| crystal | space group | functional | density [g/cm^3] | avg. NN distance rNN [Å] | a [Å] | unit cell dimension b [Å] | c lattice constant [Å] | mean bond length at the Cs site for 15-fold coordination [Å] |
|---|---|---|---|---|---|---|---|---|
| Cs2AgSb | Cmcm | HSE06 | 4.759 | 3.318 | 11.68 | 8.593 | 6.890 | 4.232 |